We ran G₀W₀@r2SCAN, before the exciton on the palladium rhenium oxide PdRe₂O₈ in C222₁, No. 20 and found that its calculated band gap by G0W0, before the exciton is 3.15 eV. When C1 Er1 Fe2 Ge2 in P4/mmm, No. 123 is calculated with r2SCAN (remark: 4f moments left out; the magnetic order is undecided), the largest atomic moment is 2.08 μB, the magnetisation is 0.00 T, the size of the spin polarisation at Fermi level is 0.00 % and the lead of parallel spins over the best other order is -2 meV per magnetic atom.